First-principles data

MgPbSSe in P2/m | HLE17 | hole mass (harmonic mean over directions): 0.386 m_e
(010) CaLaAgTe<sub>3</sub> surface in P2<sub>1</sub>/m, 8.7 Å slab | DFT-PBEsol | computed smallest direct gap: 1.147 eV
V5Mo4 in I4/mmm | r²SCAN+D3(BJ)-ATM | volume: 14.1 Å³/atom
(11-20) ordered Ba<sub>0.5</sub>Ca<sub>0.5</sub>Ni<sub>2</sub>Ge surface in P-6m2, 6.1 Å slab | DFT-HSE06 | computed band gap: 0.00 eV
Pd<sub>7</sub>Au in Fm-3m | DFT-r2SCAN | density of states within about 0.4 eV of the Fermi level: 1.513 states/eV per atom
CoAuIn in P3m1 | PBEsol+SOC | density of states within about 0.2 eV of the Fermi level: 0.781 states/eV per atom | largest spin moment on one atom: 1.036 μB | largest orbital moment on one atom, in size: 0.085 μB
MgAg2TeSe4 in Imma, (110) surface, 13.9 Å film | optB86b-vdW | work function: 4.97 eV
Ti2TaNbC4 in P4mm, (110) surface, 6.6 Å film | GAM | density of states within about 0.2 eV of the Fermi level: 0.240 states/eV per atom
TaPdTe<sub>5</sub> in Cmcm, sheet, 2-layer-thick film | rev-vdW-DF2 | work function: 4.92 eV
Pd<sub>5</sub>AuAl<sub>6</sub> in P2/m | SCAN | density of states within about 0.4 eV of the Fermi level: 0.263 states/eV per atom
HfNi<sub>4</sub>Si<sub>2</sub> in P4<sub>2</sub>/mnm, neutral point defect Ni<sub>Si</sub>, 28 atoms per supercell, pure elements as reference | r²SCAN+rVV10 (remark: doubtful: it includes the strain energy of another functional's geometry) | formation energy: 2.11 eV
CoNiCuAl<sub>3</sub> in P4mm | PBEsol+DMFT | largest lasting moment of a d shell in the paramagnet: 0.258 μB | largest instantaneous moment of a d shell: 1.334 μB | mass enhancement of the quasiparticles: 1.405